Sn₂Pb₃Si₃ (space group Amm2); PBEsol (remark: doubtful: the cell and its end members may not have kept one structure); formation energy referenced to the Amm2 phases of Sn₅Si₃ and Pb₅Si₃ 44.47 meV atom⁻¹
SnPb₄Si₃ (space group Amm2); MACE-MPA-0 (machine-learned potential) (remark: doubtful: the cell and its end members may not have kept one structure); formation energy referenced to the Amm2 phases of Sn₅Si₃ and Pb₅Si₃ 15.13 meV atom⁻¹